First-principles data

formula; space group; functional; result
rhombohedral ScFeF6; R-3; MACE-MPA-0 (machine-learned potential); bulk modulus 34 GPa
SrZrAu2Zn2; P-3m1; r²SCAN; "resistivity from phonons at 300 K (in the basal plane) 30.39 μΩ cm; resistivity from phonons at 300 K (along c) 105.4 μΩ cm; electron-phonon coupling constant λ 0.556; electrons' mean free path at 300 K 4.439 nm"
tetragonal ordered Ga0.2Sc0.8N; I-4; HISS; volume 13.7 Å³ per atom
monoclinic GaInMo2O6; Pm; PBEsol+SOC; net magnetic moment 0.37 μB per atom